Calculated properties

| Formula | Space group | Case | Method | Remark | Isotropic hyperfine parameter a(⁶⁹Ga) [MHz] | Axial hyperfine coupling constant b of ⁶⁹Ga (with A∥ = a + 2b) [MHz] |
|---|---|---|---|---|---|---|
| gallium nitride | - | substitutional rhodium impurity at the gallium site, charge 0, spin 1, about C3v symmetry, nucleus: Ga with 4 N at 1.92 to 1.95 Å, 3.22 Å from the atom with the most spin, mean of 6 alike | HSE06 | the isotropic part lacks core polarization | 3.51 | -1.09 |
| beta-gallium(III) oxide | C2/m | defect pair of a substitutional carbon impurity at the oxygen site and a substitutional titanium impurity at the gallium site, charge 0, spin 1/2, on the Ga site with 6 O at a mean 2.00 Å and the O site with 3 Ga at a mean 1.87 Å, about Cs symmetry, nucleus: Ga with 4 O at 1.83 to 1.87 Å, 3.32 Å from the atom with the most spin, mean of 2 alike | r2SCAN on HSE06 geometries | this charge is never the stable one; the isotropic part lacks core polarization; in a test radical the isotropic part was over 25% off the all-electron value | -8.05 | 0.34 |